Simulation summary

We ran HSE06 on SrAuZn2Ga (Imm2, No. 44) and found that its mean density of states in a window of roughly ±0.2 eV centred on EF is 0.425 states/eV per atom.
We ran AM05 on Ga5N3As2 (R3m, No. 160) (cell parameters taken from Ga5N3P2) and found that its mean density of states in a window of roughly ±0.2 eV centred on EF is 0.078 states/eV per atom.
When SnPbSi2Te6 (P312, No. 149) is calculated with r2SCAN+rVV10, the mean density of states in a window of roughly ±0.2 eV centred on EF is 0.271 states/eV per atom.
We ran HSE06 on WMo7 (I4/mmm) (remark: doubtful: the k-mesh, or the interpolation on it, may be too coarse) and found that its mean density of states in a window of roughly ±0.2 eV centred on EF is 0.386 states/eV per atom.
We ran PBEsol on Ti3Mn (Immm, No. 71) and found that its mean density of states in a window of roughly ±0.2 eV centred on EF is 0.940 states/eV per atom, its average Fermi velocity is 2.720 10⁵ m/s, its polycrystalline shear modulus in the Voigt-Reuss-Hill approximation is 67.35 GPa, its aggregate Young's modulus Y (VRH) is 174.9 GPa, its ν (Hill average) is 0.298 and its polycrystalline longitudinal sound velocity is 6.464 km s⁻¹.
We ran r2SCAN-L on YAuAgIn (F-43m, No. 216) and found that its mean density of states in a window of roughly ±0.2 eV centred on EF is 0.379 states/eV per atom and its average Fermi velocity is 7.429 10⁵ m/s.
Measurements on unstrained CoFe (Pm-3m) find an ordered moment of 2.9 μB (for Fe, ordered alloy, neutron diffraction and magnetometer). When B2 CoFe (Pm-3m) (+1.2% biaxial strain in the (110) plane) is calculated with HISS, the mean density of states in a window of roughly ±0.2 eV centred on EF is 0.120 states/eV per atom, the spin polarisation in the vicinity of the Fermi level is 88.11 %, the maximum site-projected spin moment is 3.426 Bohr magnetons, the strain energy Es is 3.968 meV per atom and the mean in-plane normal stress in the tension-positive convention is 4.546 GPa.
We ran HSE06 on MgHfZn4 (P6/mmm, No. 191) and found that its mean density of states in a window of roughly ±0.2 eV centred on EF is 0.241 states/eV per atom.
When rock-salt GaTe (Fm-3m) (-1% uniaxial strain along [111]) is calculated with revTPSS, the mean density of states in a window of roughly ±0.2 eV centred on EF is 0.393 states/eV per atom, the average Fermi velocity is 11.55 10⁵ m/s, the strain energy Es is 0.235 meV per atom and the stress along the uniaxial loading direction (positive for tension) is -0.344 GPa.
We ran r²SCAN on NiPtPb2 (P-3m1, No. 164) and found that its mean density of states in a window of roughly ±0.2 eV centred on EF is 0.457 states/eV per atom and its average Fermi velocity is 8.370 10⁵ m/s.
We ran r²SCAN on ZrNbSn (I4/mmm) (+2% biaxial strain in the (110) plane) and found that its mean density of states in a window of roughly ±0.2 eV centred on EF is 0.544 states/eV per atom, its strain energy Es is 16.26 meV per atom and its mean in-plane normal stress in the tension-positive convention is 5.865 GPa.
We ran LDA on TaMoAuPt (Pmmm) and found that its mean density of states in a window of roughly ±0.2 eV centred on EF is 0.900 states/eV per atom and its average Fermi velocity is 3.469 10⁵ m/s.
When ZrTi3Si4 (Cm, No. 8) (+1% uniaxial strain parallel to [100]) is calculated with PBEsol, the mean density of states in a window of roughly ±0.2 eV centred on EF is 0.374 states/eV per atom, the strain energy Es is 0.754 meV per atom and the stress along the uniaxial loading direction (positive for tension) is 1.600 GPa.
We ran HISS on TaWSe3Te (P3m1, No. 156) (under +3% shear between [0001] and [1-100]) and found that its mean density of states in a window of roughly ±0.2 eV centred on EF is 0.377 states/eV per atom.
When PtAg (P-3m1, No. 164) is calculated with PBEsol+SOC, the mean density of states in a window of roughly ±0.2 eV centred on EF is 0.640 states/eV per atom and the average Fermi velocity is 5.066 10⁵ m/s.
When Ru2Mo3N5 (P-6m2, No. 187) is calculated with HSE06, the mean density of states in a window of roughly ±0.2 eV centred on EF is 0.537 states/eV per atom.
When YPt2Ge2 (I4/mmm, No. 139) is calculated with WC, the mean density of states in a window of roughly ±0.2 eV centred on EF is 0.538 states/eV per atom.
When ZrNi2Si2 (I4/mmm, No. 139) (+0.75% uniaxial strain parallel to [001]) is calculated with BLYP, the mean density of states in a window of roughly ±0.2 eV centred on EF is 0.606 states/eV per atom, the strain energy Es is 0.357 meV per atom and the stress along the uniaxial loading direction (positive for tension) is 1.152 GPa.
When PtTa2S4Se2 (C2/m, No. 12) is calculated with rVV10, the mean density of states in a window of roughly ±0.2 eV centred on EF is 0.172 states/eV per atom, the polycrystalline shear modulus in the Voigt-Reuss-Hill approximation is 22.16 GPa, the aggregate Young's modulus Y (VRH) is 57.22 GPa and the ν (Hill average) is 0.291.
We ran LDA on Sn2TiTe6 (R-3, No. 148) and found that its mean density of states in a window of roughly ±0.2 eV centred on EF is 0.765 states/eV per atom.
When Sr2RuGa (R3m, No. 160) ((0001)-plane biaxial strain: -1.5%) is calculated with MS-PBEl, the mean density of states in a window of roughly ±0.2 eV centred on EF is 0.775 states/eV per atom, the average Fermi velocity is 3.899 10⁵ m/s, the strain energy Es is 5.124 meV per atom and the mean in-plane normal stress in the tension-positive convention is -1.670 GPa.
When ZrTiTe4 (P2/m) (+5.4% shear strain between [010] and [100]) is calculated with LDA (VWN), the mean density of states in a window of roughly ±0.2 eV centred on EF is 0.384 states/eV per atom.
When Pt2CuAl (Pmmm, No. 47) is calculated with LDA (VWN), the mean density of states in a window of roughly ±0.2 eV centred on EF is 0.233 states/eV per atom and the average Fermi velocity is 8.541 10⁵ m/s.
We ran optPBE-vdW on TaTiMo2 (Cmmm, No. 65) and found that its mean density of states in a window of roughly ±0.2 eV centred on EF is 1.141 states/eV per atom and its average Fermi velocity is 3.962 10⁵ m/s.